DFT results

Calculations on B on Al's site next to S on N's site in wurtzite AlN (P63mc) (charge 0, spin 1/2, about Cs symmetry, nucleus: Al with 4 N at 1.90 to 1.93 Å, 3.12 Å from the atom with the most spin, mean of 2 alike) with DD-PBE0 on HSE06 geometries (remark: this charge is never the stable one) yield a local spin population from Voronoi analysis of 0.016 electrons.
With GGA-PBEsol, we obtain for the band of the bend of OH bonded to Hf and Si (one mode per cell) at the reacting site before the step O-Hf(NEtMe)(OH)2* + H2O → O-Hf(OH)3* + HNEtMe (earlier: Hf(NEtMe)4 binds at O-H and loses NEtMe as HNEtMe, then H2O replaces the grafted group's NEtMe with OH, releasing HNEtMe (twice)) on α-cristobalite SiO2(101) with 4.9 single silanols per nm² (1.6 nm² cell) (remark: not checked against measurements) an IR intensity per cell with the field normal to the surface of 40 km/mol.